Simulation summary

1. p(2×2) asymmetric-dimer reconstruction of clean Ge(100), surface Ge atom (bonded to 3 Ge, and to Zn of the adsorbate; 0.4 Å below the adsorbate-free surface's top heavy atom) beside reacted ZnEt2 (split into C2H5Zn (on Ge) and C2H5 (on Ge)), adsorbed at an areal density of 0.78/nm²: r²SCAN on r²SCAN+rVV10 geometries (remark: other products may be lower) Q_Bader of Ge (ground state) -0.15 e, Bader charge on Ge in the core-hole state, including the charge of the hole -0.47 e